Relaxed structures from a DFT study of the reaction O-H* + O-Si(OH)3* → (O)2Si(OH)2* + H2O (condensation; following O-H* + SiCl4 → O-SiCl3* + HCl and then O-SiCl3* + H2O → O-SiCl2(OH)* + HCl and then O-SiCl2(OH)* + H2O → O-SiCl(OH)2* + HCl and then O-SiCl(OH)2* + H2O → O-Si(OH)3* + HCl; the grafted Si is bonded to one O of the surface) on amorphous SiO2 with 4.1 OH per nm²

They can include metastable forms, forms that only their symmetry keeps from distorting, and reference structures, such as a clean host or a free molecule. Many lattices were held, and may come from another functional. Learned potentials proposed many of the starting structures, and made any amorphous part.

A slab (14 H, 63 O and 30 Si atoms), relaxed in r2SCAN+rVV10 with the first 34 atoms held:
107
Lattice="12.0481 0 0 -0.1842 12.0409 0 0 0 25" pbc="T T F"
H 6.495 8.504 6
H 1.397 2.37 6.221
H 5.891 4.253 6.189
H 11.44 11.547 6.236
O 0.269 11.59 6.618
O 0.771 2.226 6.933
O 8.161 3.645 7.092
H 10.634 4.226 7.212
Si 6.606 3.958 7.436
Si 6.571 8.685 7.449
Si 0.771 0.764 7.654
O 7.192 10.182 7.744
H 2.94 4.14 7.884
Si 9.444 3.98 8.027
O 5.941 2.668 8.148
O 7.549 7.546 8.092
O 5.076 8.57 8.086
O 2.237 0.405 8.21
O 6.488 5.182 8.481
O 9.145 0.083 8.704
O 11.695 0.874 8.784
O 9.067 5.368 8.81
O 3.884 10.753 8.875
O 9.703 2.679 8.951
Si 7.654 6.183 8.968
Si 7.948 10.878 9
Si 3.326 0.06 9.346
Si 10.2 1.178 9.301
Si 4.285 9.267 9.312
O 8.806 9.659 9.647
O 2.968 8.441 9.835
O 6.863 11.426 10.101
O 5.329 9.28 10.562
O 2.308 11.819 10.685
Si 3.016 4.3 9.33
O 3.012 5.896 9.465
O 4.471 1.164 9.659
Si 5.362 2.515 9.666
O 4.385 3.75 9.99
O 1.806 3.603 10.157
O 7.32 6.419 10.535
Si 2.85 7.023 10.58
O 6.532 2.611 10.798
O 10.356 1.103 10.903
Si 9.196 9.47 11.214
O 1.409 6.796 11.293
O 11.731 3.295 11.549
O 10.676 10.014 11.493
O 4.136 7.032 11.584
Si 1.301 3.329 11.675
O 9.005 7.956 11.712
Si 7.11 11.489 11.704
O 9.038 3.189 11.758
Si 10.453 2.381 11.903
Si 4.966 8.402 11.915
O 7.981 0.856 12.037
Si 7.614 2.429 11.993
Si 7.662 7.073 11.967
Si 2.013 0.298 12.138
O 8.173 10.351 12.109
O 1.956 1.931 12.215
O 0.328 11.817 12.37
O 6.411 7.986 12.5
O 1.693 4.587 12.653
O 5.869 11.328 12.726
Si 1.182 6.138 12.767
O 3.976 9.268 12.849
Si 11.43 10.595 12.797
O 7.959 6.019 13.153
O 0.255 9.347 13.329
O 2.772 11.641 13.263
O 10.71 1.852 13.4
O 11.721 6.171 13.375
O 7.119 2.755 13.497
O 1.972 7.199 13.729
O 10.359 11.234 13.873
Si 3.377 10.295 13.952
Si 1.18 8.49 14.359
H 7.978 10.285 14.369
Si 5.965 11.261 14.379
Si 10.291 0.711 14.452
Si 8.311 6.39 14.708
O 9.699 7.257 14.692
O 8.754 1 14.846
O 7.139 10.236 14.845
Si 7.359 1.863 14.858
Si 11.199 6.674 14.854
O 2.284 9.536 14.883
O 4.577 10.684 14.942
O 6.24 0.712 14.959
H 7.006 8.142 15.258
O 7.132 7.199 15.439
O 0.137 7.847 15.418
O 8.626 5.015 15.528
O 11.272 0.96 15.73
H 7.527 3.735 15.933
O 11.188 5.436 15.886
O 7.16 2.846 16.114
H 11.358 0.275 16.398
H 10.674 2.612 16.442
Si 9.885 4.781 16.615
O 10.045 3.208 16.872
O 9.555 5.571 17.97
H 7.242 3.437 18.068
H 8.771 5.205 18.431
H 6.453 4.624 18.617
O 7.299 4.173 18.697

A slab (12 H, 62 O and 30 Si atoms), relaxed in r2SCAN+rVV10 with the first 34 atoms held:
104
Lattice="12.0481 0 0 -0.1842 12.0409 0 0 0 25" pbc="T T F"
H 6.495 8.504 6
H 1.397 2.37 6.221
H 5.891 4.253 6.189
H 11.44 11.547 6.236
O 0.269 11.59 6.618
O 0.771 2.226 6.933
O 8.161 3.645 7.092
H 10.634 4.226 7.212
Si 6.606 3.958 7.436
Si 6.571 8.685 7.449
Si 0.771 0.764 7.654
O 7.192 10.182 7.744
H 2.94 4.14 7.884
Si 9.444 3.98 8.027
O 5.941 2.668 8.148
O 7.549 7.546 8.092
O 5.076 8.57 8.086
O 2.237 0.405 8.21
O 6.488 5.182 8.481
O 9.145 0.083 8.704
O 11.695 0.874 8.784
O 9.067 5.368 8.81
O 3.884 10.753 8.875
O 9.703 2.679 8.951
Si 7.654 6.183 8.968
Si 7.948 10.878 9
Si 3.326 0.06 9.346
Si 10.2 1.178 9.301
Si 4.285 9.267 9.312
O 8.806 9.659 9.647
O 2.968 8.441 9.835
O 6.863 11.426 10.101
O 5.329 9.28 10.562
O 2.308 11.819 10.685
Si 3.008 4.297 9.33
O 2.999 5.893 9.462
O 4.472 1.165 9.66
Si 5.36 2.519 9.666
O 4.381 3.752 9.988
O 1.803 3.591 10.156
O 7.32 6.413 10.538
Si 2.847 7.021 10.577
O 6.528 2.629 10.802
O 10.343 1.091 10.902
Si 9.202 9.476 11.215
O 1.408 6.794 11.293
O 10.687 9.998 11.503
O 11.73 3.274 11.555
O 4.136 7.027 11.577
Si 1.299 3.313 11.675
O 8.998 7.96 11.71
Si 7.108 11.488 11.704
O 9.043 3.185 11.761
Si 10.451 2.36 11.915
Si 4.957 8.402 11.911
O 7.95 0.866 12.049
Si 7.611 2.442 11.995
Si 7.653 7.085 11.963
Si 2.015 0.286 12.143
O 8.186 10.366 12.105
O 1.959 1.92 12.219
O 0.336 11.794 12.373
O 6.405 7.996 12.495
O 1.695 4.576 12.647
O 5.864 11.305 12.719
Si 1.185 6.125 12.762
O 3.963 9.258 12.847
Si 11.434 10.58 12.815
O 7.939 6.053 13.176
O 0.252 9.322 13.348
O 2.776 11.63 13.267
O 10.7 1.827 13.406
O 11.72 6.148 13.365
O 7.133 2.783 13.509
O 1.973 7.179 13.73
O 10.375 11.223 13.887
Si 3.375 10.283 13.958
Si 1.185 8.469 14.371
Si 5.959 11.266 14.37
Si 10.32 0.692 14.494
H 8.035 10.42 14.51
Si 8.279 6.499 14.71
O 9.712 7.287 14.681
O 8.753 0.96 14.832
Si 7.384 1.843 14.832
Si 11.195 6.658 14.834
O 6.226 0.73 14.922
O 2.293 9.511 14.891
O 7.148 10.265 14.86
O 4.585 10.667 14.938
H 7.043 8.334 15.184
O 7.149 7.395 15.41
O 0.154 7.794 15.429
O 8.503 5.165 15.626
O 11.243 0.801 15.805
O 11.113 5.409 15.86
H 7.345 3.729 15.972
O 7.302 2.775 16.15
H 11.141 1.63 16.297
Si 9.796 4.809 16.597
O 9.987 3.205 16.72
H 9.142 2.747 16.869
O 9.559 5.406 18.079
H 9.239 6.304 18.193

A slab (12 H, 62 O and 30 Si atoms), relaxed in r2SCAN+rVV10 with the first 34 atoms held:
104
Lattice="12.0481 0 0 -0.1842 12.0409 0 0 0 25" pbc="T T F"
H 6.495 8.504 6
H 1.397 2.37 6.221
H 5.891 4.253 6.189
H 11.44 11.547 6.236
O 0.269 11.59 6.618
O 0.771 2.226 6.933
O 8.161 3.645 7.092
H 10.634 4.226 7.212
Si 6.606 3.958 7.436
Si 6.571 8.685 7.449
Si 0.771 0.764 7.654
O 7.192 10.182 7.744
H 2.94 4.14 7.884
Si 9.444 3.98 8.027
O 5.941 2.668 8.148
O 7.549 7.546 8.092
O 5.076 8.57 8.086
O 2.237 0.405 8.21
O 6.488 5.182 8.481
O 9.145 0.083 8.704
O 11.695 0.874 8.784
O 9.067 5.368 8.81
O 3.884 10.753 8.875
O 9.703 2.679 8.951
Si 7.654 6.183 8.968
Si 7.948 10.878 9
Si 3.326 0.06 9.346
Si 10.2 1.178 9.301
Si 4.285 9.267 9.312
O 8.806 9.659 9.647
O 2.968 8.441 9.835
O 6.863 11.426 10.101
O 5.329 9.28 10.562
O 2.308 11.819 10.685
Si 3.009 4.297 9.33
O 3.003 5.893 9.459
O 4.472 1.164 9.659
Si 5.359 2.518 9.665
O 4.38 3.751 9.989
O 1.803 3.592 10.155
O 7.321 6.412 10.539
Si 2.848 7.02 10.574
O 6.528 2.628 10.799
O 10.343 1.092 10.903
Si 9.201 9.475 11.216
O 1.408 6.793 11.286
O 10.685 9.999 11.507
O 11.73 3.273 11.554
O 4.136 7.026 11.575
Si 1.299 3.314 11.674
O 8.998 7.96 11.711
Si 7.108 11.488 11.704
O 9.042 3.185 11.76
Si 10.45 2.361 11.915
Si 4.958 8.401 11.911
O 7.95 0.865 12.048
Si 7.611 2.441 11.991
Si 7.653 7.084 11.965
Si 2.014 0.286 12.143
O 8.184 10.365 12.105
O 1.958 1.92 12.218
O 0.335 11.795 12.374
O 6.405 7.995 12.495
O 1.694 4.577 12.646
O 5.864 11.306 12.721
Si 1.184 6.127 12.756
O 3.963 9.257 12.846
Si 11.433 10.581 12.818
O 7.938 6.052 13.179
O 2.774 11.628 13.267
O 10.697 1.83 13.407
O 11.717 6.157 13.352
O 0.248 9.323 13.353
O 7.127 2.782 13.504
O 1.974 7.18 13.723
O 10.376 11.227 13.891
Si 3.372 10.28 13.957
Si 1.183 8.466 14.371
Si 5.956 11.265 14.371
Si 10.316 0.696 14.495
H 8.035 10.426 14.529
Si 8.275 6.498 14.716
O 9.712 7.274 14.687
O 8.748 0.962 14.829
Si 7.377 1.842 14.825
Si 11.197 6.65 14.829
O 6.221 0.729 14.923
O 2.292 9.507 14.891
O 7.144 10.266 14.866
O 4.582 10.666 14.938
H 7.042 8.333 15.196
O 7.139 7.39 15.409
O 0.156 7.784 15.427
O 8.489 5.156 15.63
O 11.231 0.814 15.811
O 11.128 5.375 15.825
H 7.363 3.736 15.934
O 7.296 2.786 16.137
H 11.118 1.638 16.308
Si 9.804 4.836 16.588
H 9.098 2.776 16.843
O 9.955 3.23 16.76
O 9.672 5.641 17.983
H 8.811 5.794 18.375

A slab (12 H, 62 O and 30 Si atoms), relaxed in r2SCAN+rVV10 with the first 34 atoms held:
104
Lattice="12.0481 0 0 -0.1842 12.0409 0 0 0 25" pbc="T T F"
H 6.495 8.504 6
H 1.397 2.37 6.221
H 5.891 4.253 6.189
H 11.44 11.547 6.236
O 0.269 11.59 6.618
O 0.771 2.226 6.933
O 8.161 3.645 7.092
H 10.634 4.226 7.212
Si 6.606 3.958 7.436
Si 6.571 8.685 7.449
Si 0.771 0.764 7.654
O 7.192 10.182 7.744
H 2.94 4.14 7.884
Si 9.444 3.98 8.027
O 5.941 2.668 8.148
O 7.549 7.546 8.092
O 5.076 8.57 8.086
O 2.237 0.405 8.21
O 6.488 5.182 8.481
O 9.145 0.083 8.704
O 11.695 0.874 8.784
O 9.067 5.368 8.81
O 3.884 10.753 8.875
O 9.703 2.679 8.951
Si 7.654 6.183 8.968
Si 7.948 10.878 9
Si 3.326 0.06 9.346
Si 10.2 1.178 9.301
Si 4.285 9.267 9.312
O 8.806 9.659 9.647
O 2.968 8.441 9.835
O 6.863 11.426 10.101
O 5.329 9.28 10.562
O 2.308 11.819 10.685
Si 3.008 4.297 9.33
O 3.003 5.893 9.458
O 4.472 1.164 9.66
Si 5.359 2.519 9.665
O 4.379 3.75 9.989
O 1.802 3.594 10.156
O 7.323 6.412 10.54
Si 2.849 7.02 10.573
O 6.529 2.63 10.798
O 10.342 1.091 10.903
Si 9.2 9.475 11.216
O 1.408 6.793 11.285
O 10.684 10.001 11.505
O 11.729 3.272 11.554
O 4.136 7.025 11.575
Si 1.298 3.314 11.674
O 8.999 7.96 11.712
Si 7.107 11.488 11.704
O 9.042 3.184 11.762
Si 10.45 2.36 11.916
Si 4.959 8.4 11.911
O 7.948 0.867 12.049
Si 7.609 2.443 11.991
Si 7.656 7.082 11.967
Si 2.015 0.287 12.143
O 8.184 10.366 12.105
O 1.959 1.921 12.218
O 0.335 11.798 12.372
O 6.406 7.994 12.494
O 1.69 4.578 12.647
O 5.862 11.305 12.719
Si 1.182 6.128 12.753
O 3.963 9.256 12.847
Si 11.432 10.584 12.816
O 7.943 6.05 13.18
O 11.712 6.161 13.346
O 0.25 9.326 13.348
O 2.774 11.628 13.266
O 10.699 1.829 13.407
O 7.123 2.786 13.503
O 1.969 7.18 13.724
O 10.377 11.228 13.891
Si 3.374 10.281 13.956
Si 1.184 8.47 14.367
Si 5.956 11.267 14.37
Si 10.312 0.696 14.496
H 8.034 10.425 14.517
Si 8.273 6.498 14.72
O 9.708 7.284 14.687
O 8.743 0.963 14.822
Si 7.373 1.845 14.823
Si 11.192 6.66 14.819
O 6.216 0.733 14.918
O 2.292 9.509 14.89
O 7.146 10.27 14.864
O 4.583 10.667 14.939
H 7.039 8.336 15.189
O 7.131 7.392 15.397
O 0.151 7.793 15.423
O 8.503 5.16 15.632
O 11.22 0.814 15.817
O 11.132 5.399 15.836
H 7.341 3.734 15.961
O 7.299 2.779 16.142
H 11.091 1.634 16.318
Si 9.81 4.831 16.593
O 9.939 3.223 16.744
H 9.072 2.783 16.81
O 9.596 5.54 18.028
H 10.196 6.226 18.324

A slab (12 H, 62 O and 30 Si atoms), relaxed in r2SCAN+rVV10 with the first 34 atoms held:
104
Lattice="12.0481 0 0 -0.1842 12.0409 0 0 0 25" pbc="T T F"
H 6.495 8.504 6
H 1.397 2.37 6.221
H 5.891 4.253 6.189
H 11.44 11.547 6.236
O 0.269 11.59 6.618
O 0.771 2.226 6.933
O 8.161 3.645 7.092
H 10.634 4.226 7.212
Si 6.606 3.958 7.436
Si 6.571 8.685 7.449
Si 0.771 0.764 7.654
O 7.192 10.182 7.744
H 2.94 4.14 7.884
Si 9.444 3.98 8.027
O 5.941 2.668 8.148
O 7.549 7.546 8.092
O 5.076 8.57 8.086
O 2.237 0.405 8.21
O 6.488 5.182 8.481
O 9.145 0.083 8.704
O 11.695 0.874 8.784
O 9.067 5.368 8.81
O 3.884 10.753 8.875
O 9.703 2.679 8.951
Si 7.654 6.183 8.968
Si 7.948 10.878 9
Si 3.326 0.06 9.346
Si 10.2 1.178 9.301
Si 4.285 9.267 9.312
O 8.806 9.659 9.647
O 2.968 8.441 9.835
O 6.863 11.426 10.101
O 5.329 9.28 10.562
O 2.308 11.819 10.685
Si 3.009 4.298 9.33
O 3.004 5.894 9.459
O 4.472 1.164 9.66
Si 5.36 2.519 9.666
O 4.38 3.751 9.989
O 1.803 3.595 10.156
O 7.321 6.412 10.539
Si 2.849 7.021 10.575
O 6.526 2.629 10.804
O 10.341 1.09 10.903
Si 9.201 9.474 11.216
O 1.408 6.792 11.286
O 10.686 9.997 11.504
O 11.728 3.272 11.551
O 4.136 7.026 11.577
Si 1.297 3.314 11.674
O 8.999 7.959 11.71
Si 7.108 11.487 11.704
O 9.041 3.184 11.758
Si 10.449 2.36 11.913
Si 4.959 8.401 11.911
Si 7.61 2.442 11.995
Si 7.654 7.082 11.965
Si 2.013 0.287 12.142
O 7.946 0.865 12.053
O 8.186 10.366 12.105
O 1.958 1.921 12.218
O 0.334 11.796 12.371
O 6.406 7.995 12.493
O 1.688 4.576 12.649
O 5.863 11.301 12.72
Si 1.18 6.127 12.756
O 3.964 9.257 12.847
Si 11.434 10.58 12.814
O 7.942 6.05 13.177
O 0.253 9.324 13.348
O 2.772 11.629 13.267
O 10.696 1.83 13.405
O 11.713 6.16 13.353
O 7.138 2.785 13.512
O 1.971 7.178 13.725
O 10.378 11.224 13.888
Si 3.373 10.281 13.957
Si 1.184 8.467 14.369
Si 5.957 11.265 14.37
Si 10.322 0.693 14.492
H 8.036 10.428 14.541
Si 8.27 6.504 14.714
O 9.706 7.285 14.684
O 8.755 0.956 14.836
Si 7.386 1.84 14.83
Si 11.19 6.66 14.826
O 6.226 0.731 14.917
O 2.292 9.508 14.891
O 7.142 10.265 14.868
O 4.581 10.671 14.939
H 7.037 8.34 15.188
O 7.125 7.393 15.389
O 0.153 7.791 15.425
O 8.493 5.164 15.626
O 11.247 0.812 15.803
O 11.12 5.393 15.835
H 7.329 3.722 15.98
O 7.311 2.767 16.154
H 11.137 1.645 16.286
Si 9.792 4.822 16.576
O 9.985 3.214 16.726
H 9.133 2.756 16.84
O 9.495 5.564 17.982
H 10.1 5.442 18.716

A slab (12 H, 62 O and 30 Si atoms), relaxed in r2SCAN+rVV10 with the first 34 atoms held:
104
Lattice="12.0481 0 0 -0.1842 12.0409 0 0 0 25" pbc="T T F"
H 6.495 8.504 6
H 1.397 2.37 6.221
H 5.891 4.253 6.189
H 11.44 11.547 6.236
O 0.269 11.59 6.618
O 0.771 2.226 6.933
O 8.161 3.645 7.092
H 10.634 4.226 7.212
Si 6.606 3.958 7.436
Si 6.571 8.685 7.449
Si 0.771 0.764 7.654
O 7.192 10.182 7.744
H 2.94 4.14 7.884
Si 9.444 3.98 8.027
O 5.941 2.668 8.148
O 7.549 7.546 8.092
O 5.076 8.57 8.086
O 2.237 0.405 8.21
O 6.488 5.182 8.481
O 9.145 0.083 8.704
O 11.695 0.874 8.784
O 9.067 5.368 8.81
O 3.884 10.753 8.875
O 9.703 2.679 8.951
Si 7.654 6.183 8.968
Si 7.948 10.878 9
Si 3.326 0.06 9.346
Si 10.2 1.178 9.301
Si 4.285 9.267 9.312
O 8.806 9.659 9.647
O 2.968 8.441 9.835
O 6.863 11.426 10.101
O 5.329 9.28 10.562
O 2.308 11.819 10.685
Si 3.014 4.3 9.329
O 3.013 5.896 9.457
O 4.471 1.164 9.659
Si 5.361 2.516 9.665
O 4.382 3.749 9.99
O 1.804 3.605 10.156
O 7.325 6.416 10.538
Si 2.852 7.021 10.574
O 6.533 2.618 10.791
O 10.352 1.102 10.904
Si 9.193 9.473 11.217
O 1.41 6.793 11.283
O 10.671 10.019 11.503
O 11.73 3.291 11.55
O 4.137 7.027 11.579
Si 1.3 3.327 11.674
O 9.001 7.959 11.717
Si 7.105 11.493 11.703
O 9.037 3.19 11.76
Si 10.45 2.38 11.904
Si 4.964 8.399 11.913
O 7.969 0.863 12.036
Si 7.607 2.436 11.992
Si 7.66 7.072 11.971
Si 2.014 0.297 12.139
O 8.172 10.358 12.11
O 1.958 1.931 12.214
O 0.328 11.818 12.374
O 6.409 7.984 12.5
O 1.69 4.587 12.652
O 5.861 11.32 12.719
Si 1.181 6.138 12.757
O 3.969 9.261 12.846
Si 11.426 10.602 12.807
O 7.955 6.023 13.165
O 0.245 9.35 13.341
O 2.772 11.636 13.262
O 10.708 1.855 13.403
O 11.715 6.178 13.353
O 7.103 2.774 13.49
O 1.968 7.2 13.719
O 10.364 11.246 13.89
Si 3.377 10.29 13.95
Si 1.179 8.488 14.358
H 7.98 10.313 14.367
Si 5.957 11.268 14.372
Si 10.264 0.723 14.455
Si 8.302 6.411 14.718
O 9.699 7.263 14.689
O 8.722 1.006 14.819
Si 11.198 6.674 14.833
O 7.142 10.256 14.845
O 6.211 0.724 14.934
Si 7.329 1.88 14.853
O 2.284 9.53 14.882
O 4.579 10.673 14.939
H 7.007 8.182 15.241
O 7.133 7.242 15.439
O 0.14 7.832 15.415
O 8.603 5.052 15.576
O 11.197 1.001 15.767
O 11.18 5.418 15.848
H 7.475 3.721 16.018
O 7.136 2.818 16.131
H 11.23 0.34 16.464
H 10.552 2.604 16.493
Si 9.883 4.809 16.617
O 10.035 3.263 16.983
O 9.649 5.691 17.951
H 8.993 5.407 18.591
